Computed values

Cu6AuMn (P-6m2, hexagonal), neutral Cu vacancy (V_Cu) (site 1 of 2), relative to the pure elements, supercell of 24 atoms / r²SCAN (remark: not the ground state) / formation enthalpy: 0.9 eV
Mg2CaPAs (P3m1, trigonal), neutral P antisite on the As site (P_As), relative to the pure elements, supercell of 45 atoms / HSE06 (remark: doubtful: it includes the strain energy of another functional's geometry) / formation enthalpy: 0.0 eV
Cd3LiCsO4 (Cm, monoclinic), neutral Cd vacancy (V_Cd) (site 1 of 3), relative to the pure elements, supercell of 27 atoms / GGA-PBEsol / formation enthalpy: 4.5 eV
In3Ga4PAs6 (P1), neutral Ga-on-As antisite (site 2 of 6), 28-atom cell, from the pure elements / r²SCAN+rVV10 / formation enthalpy: 2.1 eV
RhCr2N (P-6m2, hexagonal), neutral N vacancy (V_N), relative to the pure elements, supercell of 36 atoms / r²SCAN+rVV10 / formation enthalpy: 3.1 eV
ScHfTaO6 (P42nm), neutral Ta vacancy, 36-atom cell, from the pure elements / r²SCAN / formation enthalpy: 19.1 eV
CuNi5Te8 (I-4m2), neutral Ni vacancy (4-fold site), 28-atom cell, from the pure elements / HSE06 (remark: doubtful: it includes the strain energy of another functional's geometry) / formation enthalpy: 0.2 eV
TlNaCs2F6 (Fm-3m, cubic), neutral Cs vacancy (V_Cs), relative to the pure elements, supercell of 40 atoms / PET-OMat-S (machine-learned potential) / formation enthalpy: 5.8 eV